DFT results

| formula | symmetry | system | functional | remark | result | experiment |
|---|---|---|---|---|---|---|
| tetragonal MgCdSn2P4(1 0 2) slab | I-4, #82 | - | r²SCAN+rVV10 | - | surface energy per unit area 0.90 J/m^2 | - |
| Ti5NbC6 | C2/m | - | DFT (r2SCAN) | - | photon-energy span of the hyperbolic band 0.00 eV; C* 3; lightness index L* 73; a* (+ red, − green) 2; b* -2; minimum ħω_p over polarizations 4.57 eV | - |
| monoclinic Be2Ge3O8 | C2/m, #12 | - | DFT (r2SCAN) | - | calculated VBM–CBM gap 3.63 eV | - |
| Zr2Ti6Tc | P-31m | - | DFT (r2SCAN) | - | formation energy from the elements 0.00 eV/atom | - |
| Be13SnTe14 | P3m1 | - | hybrid DFT (HSE06) | - | calculated minimum vertical gap between the valence and conduction bands 2.47 eV | - |
| tetragonal K2MnV2O7 | P42/mnm, #136 | - | r²SCAN+rVV10 | - | shear modulus 16 GPa; Young modulus 42 GPa | - |
| tetragonal AlIrO4 | I41md, #109 | - | DFT (r2SCAN) | - | formation energy from the elements -1.88 eV/atom | - |
| rhombohedral BeGaBO4 | R-3, #148 | - | r²SCAN, quasi-harmonic to first order | - | average linear CTE at 300 K (r2SCAN) 2.9 ×10⁻⁶ K⁻¹; average linear thermal expansion coefficient from 300 to 1000 K calculated with r2SCAN 5.3 ×10⁻⁶ K⁻¹; mode-averaged Grüneisen parameter at 300 K calculated with the r²SCAN functional 0.61; thermal pressure coefficient αK_T at 300 K calculated with r²SCAN 1.62 MPa/K | - |
| cubic Be3CrN4 | P-43m, #215 | - | DFT (r2SCAN) | - | theoretical density 3.44 g cm⁻³; formation energy with respect to competing phases 141 meV atom⁻¹; cohesive energy (E_coh) 5.09 eV/atom | - |
| tetragonal AgGaI4 | I-4, #82 | - | DFT (LDA) | - | bulk modulus B 14 GPa | - |
| hexagonal Sc2SiBSe(11-20) slab | P63/mmc, #194 | - | DFT (r2SCAN) | - | surface energy per unit area 1.24 J/m^2 | - |
| trigonal Hf4C3F2 | P-3m1, #164 | - | DFT (r2SCAN) | - | average volume per atom 13.3 Å³ per atom | - |
| tetragonal Be8GeSi2As2Se7 | P-4m2, #115 | temperature: 300 | DFT (r2SCAN) | - | r2SCAN Boltzmann-transport lattice thermal conductivity κ_l along the best-conducting direction at 300 K 74.34 W/(m·K); direction-averaged phonon thermal conductivity of the isotopically pure crystal at 300 K from the Boltzmann transport equation with r2SCAN 98.83 W/(m·K); relative weight of four-phonon processes in the scattering of heat-conducting phonons at 300 K (r2SCAN Boltzmann transport) 6.7 %; phonon mean free path at 50% cumulative lattice thermal conductivity at 300 K (BTE, r2SCAN) 126.8 nm; lattice thermal conductivity along the a axis at 300 K from the Boltzmann transport equation with r2SCAN 74.34 W/(m·K); lattice thermal conductivity along the b axis at 300 K (BTE, r2SCAN) 74.34 W/(m·K) | - |
| cubic PbB6 | Pm-3m, #221 | - | r²SCAN with spin-orbit coupling | - | signed inversion gap at the r2SCAN level (positive if normal, negative if inverted) 1.52 eV | - |
| triclinic In4B9Se9 | P-1, #2 | - | DFT (r2SCAN) | - | formation energy from the elements -0.28 eV/atom | - |
| AlB2-type ScB2 | - | - | a learned potential, harmonic, on a structure that the potential relaxed and DFT didn't | - | minimum optical mode frequency at Γ from a machine-learning force field (MLFF, imaginary modes negative) 425 cm-1; MLIP highest zone-center phonon frequency without the non-analytical correction 808 cm-1; lowest vibrational wavenumber among modes that double the unit cell (machine-learned force field, negative when imaginary) 261 cm-1; largest imaginary phonon frequency from a machine-learning potential (given as negative, 0 if none) 0 cm-1; phonon ω_max (MLIP) 813 cm-1; mean phonon frequency ⟨ω⟩ (MLIP) 496 cm-1 | - |
| orthorhombic LiCuSi(1 0 0) slab | Pnma, #62 | - | DFT (r2SCAN) | perhaps lowered by a distortion | surface energy per unit area 0.92 J/m^2 | - |
| rock-salt GeS | Fm-3m | - | r²SCAN+D4 | - | theoretical density 4.49 g cm⁻³; formation energy with respect to competing phases 137 meV atom⁻¹; density of states at the Fermi energy 0.00 per eV per atom | GeS (amorphous): density = 3.31 g/cm³ (freshly precipitated powder) |
| Y2Mo4O15 | P21/c | - | AMSET without the carriers' screening of phonons (r²SCAN's bands fitted to HSE06's, with spin-orbit coupling) | - | μ_n at 900 K from AMSET 0.0 cm²/(V s); n-type PF_max at 900 K calculated with AMSET 0.1 μW/(cm K²); thermoelectric power from AMSET for 10¹⁹ electrons/cm³ at 900 K -534 μV/K; peak n-type ZT at 900 K with an assumed lattice thermal conductivity 0.01; AMSET-calculated n-type mobility at 900 K along the axis with the second-highest mobility 0.0 cm²/(V s); electron POP scattering rate at 900 K (undoped crystal) 1512.5 per ps | - |
| orthorhombic Mo3O7F2 | Amm2, #38 | wavelength: 555, thickness: 200 | DFT (r2SCAN) | - | minimum ħω_p over polarizations 2.06 eV; E_p,mid/E_p,max of the three principal plasma energies 0.86; width of the transparency window above the lowest plasmon 0.95 eV; reflectance R at λ = 555 nm 8 %; LSPR quality factor −ε′/ε″ (λ = 555 nm) 0.00; lightness index L* 41 | - |
| cubic BeWO4 | F-43m, #216 | - | DFT (r2SCAN) | - | net magnetic moment μ 0.00 μ_B/atom | - |
| orthorhombic Ca10Se3F16 | Pmm2, #25 | - | at 0 K, r²SCAN | - | largest component of the clamped Pockels tensor 34.31 pm/V; constant-strain EO figure of merit n³r in the most favorable direction 461.0 pm/V; maximum clamped n³r/ε (ε along the applied field) 47.56 pm/V | - |
| orthorhombic CsCuVO4 | Pna21, #33 | - | r²SCAN+U | - | maximum magnetic moment on an individual atom 0.71 μ_B; saturation magnetization 0.00 T; energy gain of the FM state over the most stable alternative spin configuration -1 meV per magnetic atom | - |
| LuSc3O6 | Ia-3 | - | PBE0, of the electrons alone, at long wavelengths | - | optical birefringence 0.000; optical index n 1.965 | - |
| rhombohedral Rh3Ir5Sb8Se6S2 | R3, #146 | - | DFT (r2SCAN) | - | bulk modulus B 136 GPa | - |
| tetragonal SrThAsP | I41md, #109 | - | a fit to the RPA's screening (on r²SCAN's bands) | - | range-separation parameter μ 1.24 Å⁻¹ | - |
| HgZnBe2Te4 | Pc | - | r²SCAN+rVV10 | - | theoretical density 6.25 g cm⁻³; formation energy with respect to competing phases 15 meV atom⁻¹; cohesive energy (E_coh) 2.90 eV/atom | - |
| monoclinic V2O5 | C2/m, #12 | - | r²SCAN+U | - | theoretical density 2.98 g cm⁻³; formation energy with respect to competing phases 40 meV atom⁻¹ | V2O5 (Pmmn): density = 3.4 g/cm³ (given as relative density) |
| Li6SbTe2 | P-3m1 | - | r²SCAN+D4 | - | bulk modulus B 27 GPa | - |
| rhombohedral Tl3Ni4InO14(0001) slab | R-3m, #166 | spin-paired calculation | r²SCAN+U | may be polar | surface energy per unit area 1.36 J/m^2 | - |
| Al16Sb15Te | I-43m | - | DFT (r2SCAN) | - | bulk modulus B 53 GPa | - |
| tetragonal VW2Si6 | I4/mmm, #139 | - | DFT (r2SCAN) | - | net magnetic moment μ 0.00 μ_B/atom | - |